At the r2SCAN+rVV10//rev-vdW-DF2 level, MoO2I2 adsorbed on Mo(321) precovered with 5.4 I per nm² (1.11 nm² cell) (remark: the same calculation in rev-vdW-DF2 missed its lab check on clean surfaces; the layer rearranges into a higher form than its reference, and a lower one may exist) shows an adsorption energy (negative values indicate binding) of -4.62 eV.